Zr3O3N2 (Cmcm, no. 63), (023) surface plane / r2SCAN / surface formation energy 1.2 J/m^2
SrCd2Sb2 (P-3m1, no. 164), (01-12) surface plane / r2SCAN+rVV10 / surface formation energy 0.6 J/m^2
Ta6Re4Au (I4/mmm, no. 139), (001) surface plane / r2SCAN / surface formation energy 2.0 J/m^2
BaMn2SbP (I4mm, no. 107), (107) surface plane / r2SCAN (remark: may be polar) / surface formation energy 0.9 J/m^2